Computed values

1. (101)-oriented α-cristobalite SiO₂ with a single-silanol surface concentration of 4.9 × 10¹⁴ cm⁻², C atom (in C6H17HfN2O2; bonded to 3 H and N; one of 2 alike) of the adsorbed product of the step O-Hf(NEtMe)3* + H2O2 → O-Hf(NEtMe)2(OOH)* + HNEtMe (earlier: Hf(NEtMe)4 binds at O-H and loses NEtMe as HNEtMe), surface concentration Γ = 0.61 nm⁻²: r2SCAN ΔSCF on r2SCAN+rVV10 geometries (remark: not checked against measurements; the product may have lower forms) C 1s core-electron binding energy (CEBE) relative to that of C with 3 H and one N as bonded neighbors in the free TEMAH molecule -0.12 eV, carbon 1s chemical shift (initial-state part only) vs. C bonded to 3 H and N in gas-phase tetrakis(ethylmethylamino)hafnium 0.20 eV, final-state component of ΔBE(C 1s) vs. C bound to 3 H and N in Hf(NEtMe)4(g) -0.32 eV
2. (2×2)-O_hcp/Ru(0001) at θ_O = 0.25, C atom (bonded to 3 H and Si; C-Si 1.86 Å; one of 2 alike) of intact adsorbed SiMe3(NEt2), surface concentration Γ = 0.99 nm⁻²: r2SCAN ΔSCF on r2SCAN+rVV10 geometries (remark: not checked against measurements; the hole is probably overscreened in this small cell) core-level C 1s binding-energy shift (relative to C bonded to 3 H and Si in gaseous SiMe3(NEt2), after adding the adsorbate-free surface's work function) -0.12 eV, final-state (screening) part of the C 1s shift (relative to C bonded to 3 H and Si in gaseous SiMe3(NEt2), after adding the adsorbate-free surface's work function) -1.32 eV
3. hydroxylated m-HfO₂(1̄11) with terminal and bridging OH coverages of 2.3 and 2.3 nm⁻², C atom (in C8H25N4Sn; bonded to 3 H and N; one of 8 alike) of reacted Sn(NMe2)4 (turned into C8H25N4Sn (with H from the slab, on Hf and O)), surface concentration Γ = 0.76 nm⁻²: PBEsol ΔSCF on r2SCAN+rVV10 geometries (remark: not checked against measurements; other products may be lower) C 1s core-level shift relative to C bonded to 3 H and N in gas-phase Sn(NMe2)4 -0.45 eV